Crystal & Case & Functional & Remark & Result \\
\hline
wurtzite-type GaN doped with beryllium on 4.17% of the cation sites and oxygen on 4.17% of the anion sites & stress-free, one quasi-random Ga46Be2N46O2 cell, single domain & r2SCAN & not checked against measurements & piezoelectric tensor component e33 0.79 C m⁻²; piezoelectric tensor component e31 -0.28 C m⁻²; piezoelectric tensor component e15 -0.19 C m⁻²; effective piezoelectric stress coefficient e31,f of a clamped film -0.46 C m⁻² \\
Pca2₁ HfO₂ with 6.25% Y on cation sites, compensated by vacancies on 1.56% of O sites & (111) film at -3% biaxial strain, one quasi-random Hf30Y2O63 cell, single domain, axis 1 the long one and 3 along the polarization as counted from fluorite & r²SCAN+rVV10 & not checked against measurements & piezoelectric tensor component e33 -1.99 C m⁻²; piezoelectric tensor component e31 -0.78 C m⁻²; piezoelectric tensor component e32 -1.61 C m⁻²; piezoelectric tensor component e15 -0.04 C m⁻²; piezoelectric tensor component e24 0.76 C m⁻² \\